When a neutral Zr vacancy in ZrGa3 (C2/m) (32-atom cell) is calculated with r²SCAN, the D(E) averaged from about 0.4 eV below to about 0.4 eV above EF is 0.284 states/eV per atom.
We ran SCAN on C substituting for N (next to 2 Hf and 4 Ti) in HfTi3N2 (Pmn21) (25% C) and found that its D(E) averaged from about 0.4 eV below to about 0.4 eV above EF is 0.505 states/eV per atom.
We ran GGA-PBE on a neutral native Al interstitial in SrAl2Si2 (No. 164) (30-atom cell) (remark: doubtful) and found that its D(E) averaged from about 0.4 eV below to about 0.4 eV above EF is 0.188 states/eV per atom.
We ran r²SCAN on ordered Ge0.5SiSn0.5C (No. 156) and found that its D(E) averaged from about 0.4 eV below to about 0.4 eV above EF is 0.086 states/eV per atom.
When substitutional Zn on the Mg site in Li7Mg (No. 187) (1 in 6) is calculated with r²SCAN, the D(E) averaged from about 0.4 eV below to about 0.4 eV above EF is 0.413 states/eV per atom.
When substitutional Fe on the W site in WTaSe3Te (No. 156) (1 in 4) is calculated with optB88-vdW, the D(E) averaged from about 0.4 eV below to about 0.4 eV above EF is 0.483 states/eV per atom, the spin polarization near the Fermi level is 19.54 %, the total spin moment ms of the cell is 1.349 Bohr magnetons and the maximum local spin moment is 1.731 Bohr magnetons.
We ran r2SCAN+D4 on the neutral Cu vacancy (site 3 of 3) in η2-AlCu (30-atom cell) and found that its D(E) averaged from about 0.4 eV below to about 0.4 eV above EF is 0.192 states/eV per atom.
We ran LAK on a neutral P antisite on the W site in TaNbWP3 (No. 156) (24-atom cell) and found that its D(E) averaged from about 0.4 eV below to about 0.4 eV above EF is 0.280 states/eV per atom.